DFT results

orthorhombic CrIrO4 (Cmmm, orthorhombic); r2SCAN+U; EFG Vzz (Ir): -20.0 ×10²¹ V/m²; Ir-site field-gradient asymmetry parameter: 0.04
tetragonal PdCu2Au (I4/mmm, tetragonal); r²SCAN; EFG Vzz (Au): 9.55 ×10²¹ V/m²; Au-site field-gradient asymmetry parameter: 0.00; magnitude of the Au quadrupole coupling constant: 126 MHz; highest Au NQR frequency: 63.2 MHz
Na2Pt3In (R-3m); r²SCAN; EFG Vzz (Pt): -23.3 ×10²¹ V/m²; Pt-site field-gradient asymmetry parameter: 0.09
orthorhombic NiIr2Zn8 (Immm, orthorhombic); r²SCAN; EFG Vzz (Ir): 17.4 ×10²¹ V/m²; Ir-site field-gradient asymmetry parameter: 1